Simulation summary

| formula | symmetry | method | formation energy [eV/atom] |
|---|---|---|---|
| RbAlMo2O8 | P-3m1 | PBE0 | -2.30 |
| half-Heusler HfRhSb | - | r2SCAN+rVV10 | -1.05 |